When tetragonal PtCdSi in No. 129 is calculated with r2SCAN, the net magnetic moment μ is 0.00 μB per atom. We ran r2SCAN+rVV10 on hexagonal Na₃Tb₅Cl₁₈ in No. 174 (remark: 4f moments left out) and found that its net magnetic moment μ is 0.00 μB per atom. When AgBe71 in P-62m is calculated with r2SCAN, the net magnetic moment μ is 0.00 μB per atom. When tetragonal Li₂ZnSnO₄ in No. 82 is calculated with r2SCAN+rVV10, the net magnetic moment μ is 0.00 μB per atom. When trigonal SrZn₂As₂ in No. 164 is calculated with r2SCAN, the net magnetic moment μ is 0.00 μB per atom. When hexagonal DyIrSn in No. 189 is calculated with r2SCAN (remark: 4f moments left out), the net magnetic moment μ is 0.00 μB per atom. When Ba3IrC in Cmcm is calculated with r2SCAN+rVV10, the net magnetic moment μ is 0.19 μB per atom. We ran r2SCAN on Pd3Ag2S in P4132 and found that its net magnetic moment μ is 0.00 μB per atom. When orthorhombic Cs₂Cu₂ZrTe₄ in No. 21 is calculated with r2SCAN, the net magnetic moment μ is 0.00 μB per atom. We ran r2SCAN on trigonal Rh₂GaGe₂ in No. 164 and found that its net magnetic moment μ is 0.00 μB per atom. We ran r2SCAN on Ca2Pt3O8 in R-3m and found that its net magnetic moment μ is 0.00 μB per atom. We ran r2SCAN on orthorhombic Pt₂InSn in No. 59 and found that its net magnetic moment μ is 0.00 μB per atom.